At the LAK on r2SCAN geometries level, an O atom (bonded to 1 In, 1 Ga and 1 Zn; 4.00 Å from the defect) at interstitial H (charge +1; as a hydroxyl; nearest metals Zn at 2.3 Å, Zn at 2.4 Å, In at 2.6 Å, Zn at 2.7 Å and Ga at 2.9 Å) in amorphous InGaZnO4 of low density (4.75 g/cm³) (remark: such values missed their lab check; a learned potential made the glass) shows an oxygen-17 quadrupolar coupling C_Q of 4.49 MHz.